Computed values

At the at 0 K, r2SCAN level, Tl2ZnI4 in P21, #4 shows a maximum clamped Pockels coefficient r^S of 8.97 pm/V, a clamped Pockels figure of merit n³r maximised over direction of 91.3 pm/V and a maximum clamped n³r/ε (ε along the applied field) of 6.44 pm/V.

According to at 0 K, r2SCAN, Li2CaSiO4 (lithium calcium silicate) in I-42m, #121 has a maximum clamped Pockels coefficient r^S of 0.68 pm/V, a maximum clamped electro-optic figure of merit n³r of 3.3 pm/V and a maximum clamped n³r/ε (ε along the applied field) of 0.28 pm/V.